Relaxed structures from a DFT study of a free-standing (010) film of 7 cation layers cut from β (C2/m) Ga2O3; indexed on a 12.2 × 3.0 × 5.8 Å cell, bare

They can include metastable forms, forms that only their symmetry keeps from distorting, and reference structures, such as a clean host or a free molecule. Many lattices were held, and may come from another functional. Learned potentials proposed many of the starting structures, and made any amorphous part.

A film (28 Ga and 42 O atoms), relaxed in r2SCAN+rVV10:
70
Lattice="5.8131 0 0 2.8975 11.8942 0 0 0 24.7" pbc="T T F"
O 4.119 4.378 7.004
O 4.699 7.939 7.002
Ga 4.41 6.158 7.334
Ga 3.173 4.026 8.525
Ga 5.643 8.293 8.524
O 2.591 2.047 8.557
O 2.936 6.037 8.565
O 5.882 6.281 8.565
O 6.224 10.274 8.556
Ga 2.958 0.214 8.789
Ga 5.901 5.105 9.917
Ga 2.915 7.215 9.916
O 7.166 8.29 9.948
O 1.494 0.191 9.975
O 4.423 0.236 9.976
O 1.65 4.031 9.95
O 4.363 4.043 10.057
O 4.453 8.277 10.056
Ga 1.528 2.112 10.175
Ga 7.287 10.209 10.174
Ga 4.454 1.308 11.469
Ga 3.113 4.298 11.51
O 5.909 6.111 11.507
O 2.906 6.211 11.507
Ga 5.701 8.023 11.51
Ga 4.361 11.012 11.468
O 6.054 2.182 11.564
O 2.867 2.281 11.593
O 5.948 10.039 11.592
O 2.761 10.139 11.563
O 1.556 0.168 13.004
O 4.362 0.258 13.004
O 1.661 4.095 13.039
O 4.298 4.19 13.032
O 4.517 8.131 13.032
O 7.154 8.226 13.038
Ga 1.439 2.096 13.118
Ga 5.895 5.105 13.059
Ga 2.92 7.216 13.058
Ga 7.376 10.225 13.118
Ga 4.411 1.241 14.542
Ga 3.064 4.259 14.499
Ga 5.751 8.061 14.499
Ga 4.404 11.079 14.542
O 6.048 2.073 14.621
O 2.832 2.256 14.603
O 5.9 6.14 14.585
O 2.915 6.181 14.585
O 5.983 10.065 14.603
O 2.767 10.248 14.621
O 1.592 4.098 16.016
O 4.335 4.142 16.005
O 4.481 8.179 16.005
O 7.224 8.223 16.016
O 1.612 0.125 16.158
O 4.307 0.302 16.159
Ga 1.407 2.084 16.221
Ga 5.866 5.178 16.2
Ga 2.95 7.143 16.2
Ga 7.409 10.237 16.221
Ga 2.982 4.368 17.326
Ga 5.833 7.953 17.326
Ga 4.463 1.694 17.357
Ga 4.353 10.628 17.357
O 6.089 2.197 17.698
O 2.901 2.522 17.697
O 2.94 6.11 17.694
O 5.878 6.211 17.694
O 5.915 9.799 17.695
O 2.728 10.124 17.697

A film (28 Ga and 42 O atoms), relaxed in r2SCAN+rVV10:
70
Lattice="5.8131 0 0 2.8975 11.8942 0 0 0 26.1" pbc="T T F"
O 3.965 3.745 7.008
O 4.543 7.31 7.008
Ga 4.254 5.528 7.329
O 2.432 1.407 8.54
Ga 3.011 3.405 8.527
Ga 5.493 7.651 8.529
O 6.071 9.646 8.542
O 2.778 5.411 8.555
O 5.728 5.644 8.557
Ga 5.701 11.474 8.793
O 1.489 3.396 9.936
Ga 5.74 4.468 9.91
Ga 2.763 6.584 9.91
O 7.014 7.658 9.938
O 4.24 11.452 9.988
O 7.161 11.496 9.989
Ga 1.369 1.482 10.146
O 4.195 3.418 10.063
O 4.308 7.635 10.064
Ga 7.134 9.572 10.148
Ga 4.302 0.662 11.494
O 5.898 1.553 11.543
Ga 2.964 3.675 11.532
O 5.758 5.469 11.5
O 2.745 5.582 11.499
Ga 5.54 7.377 11.533
O 2.605 9.501 11.544
Ga 4.202 10.392 11.494
O 2.713 1.644 11.577
O 5.79 9.41 11.578
Ga 1.314 1.46 13.05
O 1.535 3.475 13.05
O 4.147 3.586 13.05
Ga 5.761 4.464 13.05
Ga 2.742 6.586 13.05
O 4.357 7.465 13.05
O 6.969 7.577 13.05
O 4.273 11.41 13.05
O 7.129 11.539 13.05
Ga 7.189 9.595 13.05
O 2.713 1.644 14.522
O 5.791 9.41 14.522
Ga 4.302 0.662 14.606
O 5.899 1.553 14.557
Ga 2.964 3.674 14.568
O 5.758 5.469 14.6
O 2.745 5.582 14.601
Ga 5.54 7.377 14.567
O 2.606 9.501 14.555
Ga 4.202 10.392 14.606
Ga 1.37 1.482 15.953
O 4.197 3.418 16.036
O 4.309 7.635 16.036
Ga 7.135 9.572 15.952
O 4.241 11.452 16.112
O 7.162 11.496 16.111
O 1.49 3.396 16.164
Ga 5.741 4.468 16.19
Ga 2.764 6.584 16.19
O 7.015 7.657 16.162
Ga 5.702 11.474 17.307
O 2.779 5.411 17.545
O 5.729 5.643 17.542
O 2.434 1.408 17.559
Ga 3.012 3.405 17.573
Ga 5.495 7.651 17.57
O 6.073 9.646 17.558
Ga 4.256 5.528 18.771
O 3.966 3.745 19.092
O 4.545 7.31 19.092
